Computed values

Calculations on interstitial Co in monoclinic HfO2 in P21/c with hybrid DFT (HSE06) (remark: a lower state may be missing; this method missed its lab check on levels) yield a zero-phonon energy for hole capture at a centre of charge +1 of 3.00 eV, an E_rel (h⁺ capture at q = +1) of 1.27 eV, an average phonon energy for hole capture in charge state +1 of 63 meV, a Huang–Rhys factor (lower bound) for hole capture in the +1 charge state of 20.2, a classical NMP hole-capture barrier (initial charge state +1) of 0.59 eV and an emission maximum assuming radiative hole capture by a center of charge +1 of 1.73 eV.
Calculations on Ruᵢ in tetragonal PbTiO₃ with r2SCAN with HSE06 band edges (remark: a lower state may be missing) yield a zero-phonon energy for hole capture at a centre of charge 0 of 1.57 eV, an E_rel (h⁺ capture at q = 0) of 0.43 eV, an average phonon energy for hole capture in charge state 0 of 49 meV, a Huang–Rhys factor (lower bound) for hole capture in the 0 charge state of 8.7, a classical NMP hole-capture barrier (initial charge state 0) of 0.76 eV and a luminescence band width at 300 K for capture of a hole by the defect with charge 0 of 0.40 eV.
Calculations on As_Be in wurtzite BeO in P6₃mc with hybrid DFT (HSE06) yield a zero-phonon energy for hole capture at a centre of charge 0 of 5.21 eV, an E_rel (h⁺ capture at q = 0) of 1.72 eV, an average phonon energy for hole capture in charge state 0 of 77 meV, a Huang–Rhys factor (lower bound) for hole capture in the 0 charge state of 22.2, a classical NMP hole-capture barrier (initial charge state 0) of 1.77 eV and an emission maximum assuming radiative hole capture by a center of charge 0 of 3.49 eV.
With DD-RSH-CAM, we obtain for Oᵢ in fluorite CaF₂ (remark: a lower state may be missing; the guest may have taken a host atom's site; this method missed its lab check on levels) a zero-phonon energy for hole capture at a centre of charge -1 of 6.96 eV, an E_rel (h⁺ capture at q = -1) of 3.35 eV, an emission maximum assuming radiative hole capture by a center of charge -1 of 3.61 eV and a luminescence band width at 300 K for capture of a hole by the defect with charge -1 of 1.04 eV.
With DD-RSH-CAM, we obtain for Pt_C in 4H-SiC (on the 2a site with 4 Si neighbours at a mean 1.89 Å) (remark: a charge may not be stable) a zero-phonon energy for hole capture at a centre of charge +1 of 2.19 eV, an E_rel (h⁺ capture at q = +1) of 0.58 eV, an average phonon energy for hole capture in charge state +1 of 54 meV, a classical NMP hole-capture barrier (initial charge state +1) of 1.11 eV, an emission maximum assuming radiative hole capture by a center of charge +1 of 1.61 eV and a luminescence band width at 300 K for capture of a hole by the defect with charge +1 of 0.47 eV.
Calculations on Cl_F in alpha-AlF₃ with DD-RSH-CAM yield a zero-phonon line for electron capture in charge state +1 of 10.18 eV, a reorganisation energy λ for electron capture by a centre of charge +1 of 1.80 eV, a ⟨ħω⟩ (e⁻ capture, initial q = +1) of 65 meV, a lower limit on the Huang–Rhys factor for electron capture by a center of charge +1 of 27.8, a classical nonradiative multiphonon (NMP) barrier for electron capture in charge state +1 of 9.77 eV and an emission maximum assuming radiative electron capture by a center of charge +1 of 8.38 eV.
Calculations on N_O in cubic SrTiO₃ in Pm3̄m with r2SCAN with HSE06 band edges (remark: this method missed its lab check on levels) yield a zero-phonon line for electron capture in charge state 0 of 1.91 eV, a reorganisation energy λ for electron capture by a centre of charge 0 of 1.06 eV, a ⟨ħω⟩ (e⁻ capture, initial q = 0) of 62 meV, a lower limit on the Huang–Rhys factor for electron capture by a center of charge 0 of 17.0, a classical nonradiative multiphonon (NMP) barrier for electron capture in charge state 0 of 0.17 eV and a photoluminescence linewidth at 300 K for recombination of a conduction-band electron with the defect in charge state 0 of 0.66 eV.
With r2SCAN with HSE06 band edges, we obtain for Cᵢ in C-type Dy₂O₃ (remark: a lower state may be missing) a zero-phonon energy for hole capture at a centre of charge +1 of 3.00 eV, an E_rel (h⁺ capture at q = +1) of 1.26 eV, an average phonon energy for hole capture in charge state +1 of 83 meV, a Huang–Rhys factor (lower bound) for hole capture in the +1 charge state of 15.2, a classical NMP hole-capture barrier (initial charge state +1) of 0.60 eV and a luminescence band width at 300 K for capture of a hole by the defect with charge +1 of 0.79 eV.
Calculations on Ag on Al's site in wurtzite AlN in P63mc with DD-RSH-CAM yield a zero-phonon line for electron capture in charge state -1 of 3.41 eV, a reorganisation energy λ for electron capture by a centre of charge -1 of 0.64 eV, a ⟨ħω⟩ (e⁻ capture, initial q = -1) of 77 meV, a lower limit on the Huang–Rhys factor for electron capture by a center of charge -1 of 8.3, a classical nonradiative multiphonon (NMP) barrier for electron capture in charge state -1 of 3.02 eV and an emission maximum assuming radiative electron capture by a center of charge -1 of 2.77 eV.
With hybrid DFT (HSE06), we obtain for Nb_Si in low quartz (SiO₂) (remark: this method missed its lab check on levels) a zero-phonon energy for hole capture at a centre of charge 0 of 4.72 eV, an E_rel (h⁺ capture at q = 0) of 1.48 eV, an average phonon energy for hole capture in charge state 0 of 92 meV, a Huang–Rhys factor (lower bound) for hole capture in the 0 charge state of 16.1, a classical NMP hole-capture barrier (initial charge state 0) of 1.77 eV and an emission maximum assuming radiative hole capture by a center of charge 0 of 3.24 eV.
Calculations on F_Te in α-Bi₂Te₃ (on the 3a site with 6 Bi neighbours at a mean 3.27 Å) with r2SCAN+rVV10 with HSE06 band edges (remark: this method missed its lab check on levels) yield a zero-phonon energy for hole capture at a centre of charge -1 of 0.57 eV, an E_rel (h⁺ capture at q = -1) of 0.33 eV, an average phonon energy for hole capture in charge state -1 of 8 meV, a Huang–Rhys factor (lower bound) for hole capture in the -1 charge state of 40.6 and a classical NMP hole-capture barrier (initial charge state -1) of 0.05 eV.
With hybrid DFT (HSE06), we obtain for Wᵢ in h-BN (remark: a lower state may be missing; this method missed its lab check on levels) a zero-phonon energy for hole capture at a centre of charge 0 of 2.79 eV, an E_rel (h⁺ capture at q = 0) of 0.30 eV, an average phonon energy for hole capture in charge state 0 of 130 meV, a Huang–Rhys factor (lower bound) for hole capture in the 0 charge state of 2.3, a classical NMP hole-capture barrier (initial charge state 0) of 5.16 eV and an emission maximum assuming radiative hole capture by a center of charge 0 of 2.49 eV.